DFT results

Crystal	Case	Theory	Remark	Result
gas-phase dissociative electron attachment e⁻ + B(CH2SiMe3)Cl2 → BCl2⁻ + CH2SiMe3	-	PBE0-D3(BJ)//ωB97X-D3(BJ)	not checked against measurements	0 K thermochemical limit for the reaction 3.38 eV
NH3 adsorbed on the hydroxylated (-111) surface of monoclinic HfO2 carrying 2.3 terminal OH, 2.3 bridging OH and 2.3 H2O per nm²	intact molecule, surface coverage 0.76 nm^-2	HSE06-D3//r2SCAN+rVV10	not checked against measurements	electronic adsorption energy ΔE_ads, exothermic negative -1.15 eV
gas-phase DEA reaction InBrI + e⁻ → InBr + I⁻	-	B2GP-PLYP-D3(BJ)//ωB97X-D3(BJ)	not checked against measurements	0 K thermochemical limit for the reaction -2.02 eV
an extra Ir atom in amorphous Cu50Zr50	relaxed from the largest voids, mean over sites	RPBE on r2SCAN geometries	the same calculation in r2SCAN missed its lab check; a learned potential made the glass; some hops end in hardly any well; other atoms move most in some hops; single hops understate the barrier to diffusion	smallest single-jump activation barrier 0.56 eV
bare Mo(110)	C atom (bonded to 2 H and 2 C; one of 2 alike) of intact adsorbed (benzene)(1,3-cyclohexadiene)ruthenium, coverage 0.89 per nm²	r2SCAN+rVV10	partly dissociated, with a bond stretched by over 18%	min. C-H bond distance 1.09 angstrom; C-H bond length (max) 1.10 angstrom; minimum bond distance r_min(C–C) 1.52 angstrom; largest bonded C–C distance 1.54 angstrom; height above the topmost non-hydrogen atom of the adsorbate-free surface 4.6 angstrom
Σ83 (119)/[1-10] symmetrical tilt grain boundary of face-centered cubic Au	-	DFT (r2SCAN)	not checked against measurements; a lower structure may exist; may depend on the cell's size	reversible work of separation into plain, relaxed crystal faces 1.82 J/m^2
gas-phase reaction RuCl4 → RuCl3 + Cl	-	RPBE//PBE0-D3(BJ)	not checked against measurements; a ground state's spin is unsure	enthalpy of reaction at 298 K 250.9 kJ mol⁻¹
near-interface nitrogen vacancy in the hBN/monolayer MoS2 heterostructure	1.8 Å into the h-BN from interface 1, total charge +1, reaction: the N vacancy + H2 → 2 H on its cations	r2SCAN+rVV10	one path at one site in one model; may include a change elsewhere in the stack; only H's modes are counted; not checked against measurements	change in forward barrier height due to zero-point energy, for hydrogen 0.050 eV; ZPE correction to the forward barrier (D) 0.035 eV; zero-point correction to the reverse barrier with hydrogen -0.058 eV; ZPE correction to the reverse activation energy (D) -0.041 eV; reaction-energy shift from zero-point motion for ¹H 0.108 eV; zero-point energy contribution to ΔE of reaction, with deuterium 0.076 eV